With harmonic transition-state theory on RPBE//rev-vdW-DF2, we obtain for NO* → N* + O* on Ir(100) a log10 of the forward rate constant in s⁻¹ (200 °C) of 7.0, a log10 of the forward rate constant in s⁻¹ (300 °C) of 7.9, a log10 of the forward rate constant in s⁻¹ (400 °C) of 8.6 and a log10 of the backward rate constant in s⁻¹ (300 °C, per site at unit coverages) of 4.1.
Calculations on the reaction Zr(C2H5)Br3* + H* → ZrBr3* + C2H6* on Al-terminated D023-ZrAl3(110) with harmonic transition-state theory on optB88-vdW//rev-vdW-DF2 (remark: the same calculation in rev-vdW-DF2 missed its lab check on barriers) yield a log10 of the forward rate constant in s⁻¹ (200 °C, per site at unit coverages) of 4.8, a log10 of the forward rate constant in s⁻¹ (300 °C, per site at unit coverages) of 6.4, a log10 of the forward rate constant in s⁻¹ (400 °C, per site at unit coverages) of 7.4 and a log10 of the backward rate constant in s⁻¹ (300 °C, per site at unit coverages) of 6.2.
With harmonic transition-state theory on r²SCAN+rVV10//rev-vdW-DF2, we obtain for the reaction Si2H6* → 2 SiH3* on Si-terminated PtSi(011) (axes b < a < c) precovered with 3.8 CH2CHCH2 per nm² (surface cell area 1.58 nm²) (remark: the same calculation in rev-vdW-DF2 missed its lab check on clean surfaces' barriers; the barrier may be too high, as the path starts above the reactants' lowest state) a log10 of the forward rate constant in s⁻¹ (200 °C) of -2.3, a log10 of the forward rate constant in s⁻¹ (300 °C) of 0.0, a log10 of the forward rate constant in s⁻¹ (400 °C) of 1.6, a log10 of the backward rate constant in s⁻¹ (300 °C, per site at unit coverages) of -5.1 and a log10 of the reaction probability per collision from the gas (300 °C, if the layer doesn't block it) of -12.1.
Calculations on the reaction CH3C(CH2)CH2* → CH3C(CH)CH2* + H* on Al/Cu-terminated θ-CuAl2(101) with harmonic transition-state theory on r²SCAN+rVV10//rev-vdW-DF2 (remark: the same calculation in rev-vdW-DF2 missed its lab check on barriers; the surface itself rearranges) yield a log10 of the forward rate constant in s⁻¹ (200 °C) of 2.9, a log10 of the forward rate constant in s⁻¹ (300 °C) of 4.6 and a log10 of the forward rate constant in s⁻¹ (400 °C) of 5.9.
With harmonic transition-state theory on RPBE//rev-vdW-DF2, we obtain for the reaction Ru(Me-amd)2(CO)2* → Ru(CH3NC(CH3)NCH2)(Me-amd)(CO)2* + H* on Ru(0001) precovered with 10.1 H per nm² (1.59 nm² cell, Me-amd: N,N'-dimethylacetamidinate) (remark: a stray imaginary mode, so a lower structure may lie near; the search may have missed a lower arrangement of the layer; may be too fast, as any rise to the separated fragments isn't counted; the reactant is unbound in this method, so this means little) a log10 of the forward rate constant in s⁻¹ (200 °C) of 7.6, a log10 of the forward rate constant in s⁻¹ (300 °C) of 8.7 and a log10 of the forward rate constant in s⁻¹ (400 °C) of 9.4.
Calculations on scission of surface-bound Hf(HF)NF into surface-bound HfNF and HF on the Hf/N termination of HfN(100) with harmonic transition-state theory on r²SCAN+rVV10//rev-vdW-DF2 (remark: the same calculation in rev-vdW-DF2 missed its lab check on barriers; freeing the products takes more than this barrier; a reactant or product has no intact minimum) yield a log10 of the forward rate constant in s⁻¹ (200 °C) of 8.1, a log10 of the forward rate constant in s⁻¹ (300 °C) of 9.0 and a log10 of the forward rate constant in s⁻¹ (400 °C) of 9.6.
With harmonic transition-state theory on RPBE//rev-vdW-DF2, we obtain for the reaction (EtCp)* → cyclo[C(CHCH3)CHCHCHCH]* + H* on Rh(100) a log10 of the forward rate constant in s⁻¹ (200 °C) of 8.5, a log10 of the forward rate constant in s⁻¹ (300 °C) of 9.2, a log10 of the forward rate constant in s⁻¹ (400 °C) of 9.7 and a log10 of the backward rate constant in s⁻¹ (300 °C, per site at unit coverages) of 7.2.
With harmonic transition-state theory on RPBE//rev-vdW-DF2, we obtain for the reaction SiCl3I* → SiCl2I* + Cl* on Ni/Si-terminated NiSi(010) (axes b < a < c) (remark: only an estimate, as no saddle converged; the reactant is unbound in this method, so this means little) a log10 of the forward rate constant in s⁻¹ (200 °C) of 9.3, a log10 of the forward rate constant in s⁻¹ (300 °C) of 9.8 and a log10 of the forward rate constant in s⁻¹ (400 °C) of 10.2.
With harmonic transition-state theory on rev-vdW-DF2, we obtain for CH$_3$CH$_2$OH* → CH$_3$CHOH* + H* on Mo(110) precovered with 8.9 Cl/nm² (surface cell area 1.12 nm²) (remark: this method missed its lab check on clean surfaces' barriers; the layer rearranges into a higher form than its reference, and a lower one may exist; only an estimate, as no saddle converged) a log10 of the forward rate constant in s⁻¹ (200 °C) of -2.1, a log10 of the forward rate constant in s⁻¹ (300 °C) of 0.1, a log10 of the forward rate constant in s⁻¹ (400 °C) of 1.6 and a log10 of the reaction probability per collision from the gas (300 °C, if the layer doesn't block it) of -13.4.
Calculations on the reaction cyclo[C(CH3)(NCH3)N(CH3)SiH]* → cyclo[C(CH3)(NCH3)N(CH3)Si]* + H* on Co(0001) with harmonic transition-state theory on rev-vdW-DF2 (remark: this method missed its lab check on barriers; no saddle was found on the path) yield a log10 of the forward rate constant in s⁻¹ (200 °C) of 13.0, a log10 of the forward rate constant in s⁻¹ (300 °C) of 13.0, a log10 of the forward rate constant in s⁻¹ (400 °C) of 13.1 and a log10 of the backward rate constant in s⁻¹ (300 °C, per site at unit coverages) of 9.9.
Calculations on SiF2I2* → SiFI2* + F* on the Mo/Si-terminated (110) surface of tetragonal MoSi2 with harmonic transition-state theory on r²SCAN+rVV10//rev-vdW-DF2 (remark: the same calculation in rev-vdW-DF2 missed its lab check on barriers; the barrier may be too low, as DFT didn't follow the whole path) yield a log10 of the forward rate constant in s⁻¹ (200 °C) of 3.4, a log10 of the forward rate constant in s⁻¹ (300 °C) of 5.0, a log10 of the forward rate constant in s⁻¹ (400 °C) of 6.1, a log10 of the backward rate constant in s⁻¹ (300 °C, per site at unit coverages) of 2.4 and a log10 of the reaction probability per collision from the gas (300 °C) of 0.0.
With harmonic transition-state theory on optB88-vdW//rev-vdW-DF2, we obtain for the reaction SiH3N(CH3)2* → SiH2N(CH3)2* + H* on Si-terminated CoSi2(111) precovered with 2.7 Me-amd per nm² (1.49 nm² cell, Me-amd: N,N'-dimethylacetamidinate) (remark: the same calculation in rev-vdW-DF2 missed its lab check on clean surfaces' barriers; an adsorbed state may be short-lived; the layer has a lower arrangement that the search missed; may be too fast, as any rise to the separated fragments isn't counted) a log10 of the forward rate constant in s⁻¹ (200 °C) of 3.7, a log10 of the forward rate constant in s⁻¹ (300 °C) of 5.0 and a log10 of the forward rate constant in s⁻¹ (400 °C) of 6.0.
With harmonic transition-state theory on r²SCAN+rVV10//rev-vdW-DF2, we obtain for the reaction Ta((CH3)3CN)(N(CH3)2)N* + H* → Ta((CH3)3CN)N* + HN(CH3)2* on N-terminated ε-TaN(10-11) (remark: the same calculation in rev-vdW-DF2 missed its lab check on barriers; the saddle is only one stage's, and another may be higher; DFT didn't follow the whole path) a log10 of the forward rate constant in s⁻¹ (200 °C, per site at unit coverages) of -15.0, a log10 of the forward rate constant in s⁻¹ (300 °C, per site at unit coverages) of -10.0, a log10 of the forward rate constant in s⁻¹ (400 °C, per site at unit coverages) of -6.4 and a log10 of the backward rate constant in s⁻¹ (300 °C, per site at unit coverages) of 1.1.
With harmonic transition-state theory on r²SCAN+rVV10//rev-vdW-DF2, we obtain for the reaction Ni(PF3)* → Ni* + PF3* on Ni-terminated δ-Ni2Si(100) (axes b < a < c) precovered with 8.6 SiCl per nm² (1.05 nm² cell) (remark: the same calculation in rev-vdW-DF2 missed its lab check on clean surfaces' barriers; the layer rearranges into a higher form than its reference, and a lower one may exist; the layer has a lower arrangement that the search missed) a log10 of the forward rate constant in s⁻¹ (200 °C) of 8.5, a log10 of the forward rate constant in s⁻¹ (300 °C) of 9.4 and a log10 of the forward rate constant in s⁻¹ (400 °C) of 10.1.
With harmonic transition-state theory on rev-vdW-DF2, we obtain for the step cyclo[CH(SiI)CHCHCHCH]* → cyclo[CH(Si)CHCHCHCH]* + I* on silicon-terminated C49-TiSi$_2$(021) (axes a < c < b) (remark: this method missed its lab check on barriers; the barrier may be too low, as DFT didn't follow the whole path) a log10 of the forward rate constant in s⁻¹ (200 °C) of 9.0, a log10 of the forward rate constant in s⁻¹ (300 °C) of 9.6, a log10 of the forward rate constant in s⁻¹ (400 °C) of 10.0 and a log10 of the backward rate constant in s⁻¹ (300 °C, per site at unit coverages) of 3.7.
With harmonic transition-state theory on RPBE//rev-vdW-DF2, we obtain for the decomposition of CoCl$_2$* to CoCl* + Cl* on the Al/Co termination of CoAl(110) in the presence of preadsorbed aluminum (14.3 atoms/nm²) (surface cell area 0.91 nm²) (remark: an adsorbed state may be short-lived; it may split as it lands) a log10 of the forward rate constant in s⁻¹ (200 °C) of 10.3, a log10 of the forward rate constant in s⁻¹ (300 °C) of 10.7 and a log10 of the forward rate constant in s⁻¹ (400 °C) of 11.0.